Calculated properties

According to r²SCAN, Ta on Hf's site next to interstitial N in monoclinic HfO2 [P21/c] (charge 0, at a 3-fold site of O, C1 symmetry) has a bond length N-O (at the defect) of 1.486 Å and a net spin moment of 0 μB. According to PBEsol at r2SCAN's lattice, N_O-Zn_In in bixbyite In₂O₃ (charge state +1, C1 symmetry) has a bond length N-O (at the defect) of 1.379 Å. According to HSE06 at r2SCAN's lattice, Li_Ga-N_O in monoclinic Ga₂O₃ (net charge 0, Ga and O sites with coordination numbers 6 and 3 respectively, defect symmetry C1) has a bond length N-O (at the defect) of 1.349 Å and a mean distance from Li to 2 O neighbours (for the defect's Li) of 1.957 Å. According to PBEsol at r2SCAN's lattice, a Nᵢ center in alpha-Al₂O₃ (charge state -1, C1 symmetry) has a bond length N-O (at the defect) of 1.494 Å. According to RPBE at r2SCAN's lattice, a Nᵢ center in alpha-quartz SiO₂ (charge state 0, C1 symmetry) has a bond length N-O (at the defect) of 1.324 Å. According to r²SCAN, a Nᵢ center in wurtzite ZnO (Cs geometry, charge q = 0) has a bond length N-O (at the defect) of 1.372 Å and a net spin moment of 1 μB. According to r2SCAN+rVV10, an N atom (bonded to O, and to Si and Ni of the surface) of intact adsorbed NO on NiSi(010) (clean surface, Pnma indexing, b = shortest axis) (surface concentration Γ = 0.89 nm⁻²) (remark: the thin slab distorts; the surface is metastable, as it has a lower form; at best metastable, as a reacted form is lower) has a bond length N-O of 1.46 Å, a bond length N-Si (to the surface) of 1.77 Å, a bond length N-Ni (to the surface) of 1.91 Å and a height above the adsorbate-free surface's top heavy atom of 0.6 Å. According to r²SCAN, N_O-Y_Ti in anatase TiO₂ [I4₁/amd] (charge state +1, C1 symmetry) has a bond length N-O (at the defect) of 1.349 Å and a net spin moment of 1 μB.